Calculated properties

- crystalline CuMo on amorphous Al2O3 with 4.5 O/nm² between them: r2SCAN with HSE06 band edges (remark: a learned potential made the glass; doubtful) p-type barrier height 3.649 eV
- Pm-3m TiTc(110)/C2/m BaBiO3(111) stack: r2SCAN+rVV10 smallest cross-interface atomic separation 1.96 Å, interface dipole 0.48 eV
- Ni(100)–ML PtSe2 interface: r2SCAN+rVV10 unrelaxed interfacial cleavage energy 1.862 J/m2, interfacial spacing 2.056 Å, WF of the contact 5.095 eV, vacuum level change (sheet-covered minus bare surface) -0.061 eV
- Fddd TiSi2(001)/P-3m1 HfS2(0001) stack: r2SCAN+rVV10 (remark: this method failed a lab check: work of separation) work of separation W_sep 0.79 J/m2